Calculated properties

ordered Sn0.125Ge0.625Si0.25 in #38
functional: GGA-PBEsol
computed electronic gap between occupied and empty levels: 0.000 eV

1T-PtS2 in P-3m1, Zn substituting for Pt, 1 in 9
functional: HSE06
computed electronic gap between occupied and empty levels: 0.000 eV